Computed values

We ran r²SCAN on the (110) Si1 Ti3 surface in P4_2/n, no. 86 (terminated by 2 Ti, with Si beneath) and found that its mean of the two principal surface stresses (tension positive) is -0.3 N/m.
When the (111) In3 Mg5 surface in Fmmm, no. 69 (terminated by a half-occupied layer of In, with Mg, In and Mg beneath) is calculated with r²SCAN, the mean of the two principal surface stresses (tension positive) is 0.9 N/m.
When the (001) Ga2 Se5 surface in C2/m, no. 12 (terminated by a half-occupied layer of Se, with Se and GaSe beneath) is calculated with r2SCAN+rVV10, the mean of the two principal surface stresses (tension positive) is 0.0 N/m.
When the (001) In1 S2 Y4 surface in Cmcm, no. 63 (terminated by a half-occupied layer of YIn, with Y beneath) is calculated with r2SCAN+rVV10, the mean of the two principal surface stresses (tension positive) is 1.1 N/m.